Simulation summary

1. hydroxylated monoclinic HfO2(-111), with 2.3 terminal OH and 2.3 bridging OH per nm², surface Hf atom (bonded to 6 O, and to F of the adsorbate; 1.5 Å below the adsorbate-free surface's top heavy atom; one of 3 alike) beside the adsorbed product of the step O-H* + WF6 → O-WF5* + HF, coverage 0.76 per nm²: PBEsol ΔSCF on r2SCAN+rVV10 geometries (remark: its lab check passed, but had no case like this; its calibration, in a metal, may not carry over; the product may have lower forms; less sure for a transition metal in a compound) Hf 4f7/2 BE (vs. E_vac of the adsorbate-free surface, one-point calibration to experiment) 21.25 eV